DFT results

LaLuAl$_{2}$O$_{6}$ (I$\bar{4}$2m, No. 121) by DFT (PBE) => hole conductivity effective mass (directional harmonic mean) 1.062 m₀
Ti$_{2}$N$_{2}$O (Cc, No. 9), ε$_{biax}$ = -3.6% in the (001) plane, all other strains zero by DFT (PBE) (remark: doubtful) => hole conductivity effective mass (directional harmonic mean) 1.058 m₀
Si$_{2}$CO$_{6}$ (C2, No. 5), uniaxial strain ∥ [010]: -2% by DFT (PBE) => hole conductivity effective mass (directional harmonic mean) 2.946 m₀, strain energy per atom 1.902 meV/atom, applied uniaxial stress (σ > 0 for tension) -2.476 GPa
In$_{2}$SbCl, ultrathin sheet by vdW-DF-C09 (remark: doubtful) => hole conductivity effective mass (directional harmonic mean) 2.179 m₀
HgSO$_{4}$ (F$\bar{4}$3m, No. 216) by DFT (r2SCAN) (remark: doubtful) => hole conductivity effective mass (directional harmonic mean) 6.948 m₀
KNa$_{2}$AuO$_{2}$ (I4mm, No. 107) by DFT (PBEsol) (remark: doubtful) => hole conductivity effective mass (directional harmonic mean) 2.040 m₀
TiO$_{2}$-II (Pbcn, No. 60), biaxial ε$_{∥}$ = +1.5%, (010) plane by DFT (PBE) => hole conductivity effective mass (directional harmonic mean) 1.727 m₀, strain energy per atom 4.911 meV/atom, avg. in-plane stress (+ = tension) 5.236 GPa; vs experimental value: unstrained TiO2 (anatase, I41/amd): hole mass = 0.8 m_e (298 K)
Ba2TiPbO6 (Amm2) by r²SCAN+rVV10 (remark: doubtful) => hole conductivity effective mass (directional harmonic mean) 0.582 m₀
Li2TaNbO6 (R-3) by DFT (PBE) => hole conductivity effective mass (directional harmonic mean) 1.849 m₀, isotropic shear modulus μ (Hill approximation) 98.53 GPa, E$_{Hill}$ 240.5 GPa, c$_{11}$ 264.5 GPa, c$_{12}$ 50.40 GPa
ordered In$_{0.8}$Al$_{0.2}$P (R3m, No. 160), uniaxial strain ∥ [0001]: -2% by vdW-DF-cx => hole conductivity effective mass (directional harmonic mean) 0.201 m₀
GeBi$_{2}$Te$_{4}$, ultrathin sheet, +0.8% in-plane uniaxial strain perpendicular to the shortest lattice vector by DFT (PBE) => hole conductivity effective mass (directional harmonic mean) 0.646 m₀, strain energy per atom 0.291 meV/atom, 2D uniaxial stress σ (positive in tension) 0.612 N/m
InF$_{3}$ (Pm$\bar{3}$m, No. 221) by PW91 (remark: doubtful) => hole conductivity effective mass (directional harmonic mean) 3.226 m₀
MgHgS2 (R3m) by rev-vdW-DF2 (remark: doubtful: the gap is so narrow that the bands may be inverted) => hole conductivity effective mass (directional harmonic mean) 0.598 m₀
Mo$_{3}$S$_{5}$Te, ultrathin sheet, isotropic in-plane strain of +2% by GFN1-xTB (tight binding) => hole conductivity effective mass (directional harmonic mean) 1.283 m₀, strain energy per atom 7.275 meV/atom, avg. in-plane σ$_{2D}$ (tension > 0) 1.805 N/m
HfWO$_{5}$ (I4mm, No. 107), P = 9 GPa by DFT (PBEsol) (remark: doubtful) => hole conductivity effective mass (directional harmonic mean) 1.531 m₀
GeSi2 (I-4m2) by DFT (PBE) => hole conductivity effective mass (directional harmonic mean) 0.170 m₀
ScNbO$_{4}$ (P$\bar{4}$m2, No. 115), lattice fixed to that of YNbO$_{4}$ by DFT (PBEsol) (remark: doubtful) => hole conductivity effective mass (directional harmonic mean) 1.673 m₀
In3P2As (I-4m2) by DFT (PBEsol) (remark: doubtful: the gap is so narrow that the bands may be inverted) => hole conductivity effective mass (directional harmonic mean) 0.052 m₀
NaBa$_{2}$LaTi$_{4}$O$_{12}$ (P4/mmm, No. 123) by vdW-DF-C09 (remark: doubtful) => hole conductivity effective mass (directional harmonic mean) 2.187 m₀
HgPSe$_{3}$ (C2/m, No. 12) by vdW-DF-cx (remark: doubtful: the gap is so narrow that the bands may be inverted) => hole conductivity effective mass (directional harmonic mean) 0.603 m₀
In$_{2}$GaAlN$_{4}$ (P3m1, No. 156), ε$_{biax}$ = +1% in the (0001) plane, all other strains zero by DFT (PBEsol) => hole conductivity effective mass (directional harmonic mean) 0.254 m₀, strain energy per atom 2.737 meV/atom, avg. in-plane stress (+ = tension) 3.474 GPa
CSi$_{5}$N$_{8}$ (I$\bar{4}$, No. 82) by GFN1-xTB (tight binding) => hole conductivity effective mass (directional harmonic mean) 2.339 m₀, isotropic shear modulus μ (Hill approximation) 113.8 GPa, E$_{Hill}$ 294.9 GPa, c$_{11}$ 344.9 GPa, c$_{12}$ 198.0 GPa
YBiAl$_{2}$O$_{6}$ (P$\bar{3}$m1, No. 164) by DFT (r2SCAN) => hole conductivity effective mass (directional harmonic mean) 1.519 m₀
YGa$_{2}$AlN$_{4}$ (Cm, No. 8) by DFT (LDA) (remark: doubtful) => hole conductivity effective mass (directional harmonic mean) 2.035 m₀
BaSrSnZrO$_{6}$ (Pmmm, No. 47) by DFT (PBE) (remark: doubtful) => hole conductivity effective mass (directional harmonic mean) 1.153 m₀
GaBP$_{2}$ (P$\bar{4}$m2, No. 115) by revPBE+D3(BJ) => hole conductivity effective mass (directional harmonic mean) 0.267 m₀
orthorhombic tridymite (SiO$_{2}$) (C222$_{1}$, No. 20) by DFT (LDA) (remark: doubtful) => hole conductivity effective mass (directional harmonic mean) 2.241 m₀
high-temperature clinoenstatite (MgSiO3) (C2/c), -0.5% biaxial strain in the (010) plane by DFT (PBE) (remark: doubtful) => hole conductivity effective mass (directional harmonic mean) 2.857 m₀
HfSnTe2Se2 (C2), -1.5% uniaxial strain along [100] by DFT (r2SCAN) => hole conductivity effective mass (directional harmonic mean) 0.657 m₀
GaAl2Sb3 (I-4m2), +0.5% uniaxial strain along [001] by DFT (PBEsol) => hole conductivity effective mass (directional harmonic mean) 0.121 m₀, strain energy per atom 0.123 meV/atom, applied uniaxial stress (σ > 0 for tension) 0.275 GPa
ordered MoS$_{1.5}$Te$_{0.5}$ (P3m1, No. 156), uniaxial strain ∥ [11$\bar{2}$0]: -1% by rVV10 (remark: doubtful: the gap is so narrow that the bands may be inverted) => hole conductivity effective mass (directional harmonic mean) 1.055 m₀
ordered Mg$_{0.375}$Zn$_{0.625}$O (Pm, No. 6), applied [001]–[010] shear of +2.25% by PBEsol+D3 (remark: doubtful: the differences between the cells may be largely numerical noise or rounding) => hole conductivity effective mass (directional harmonic mean) 0.777 m₀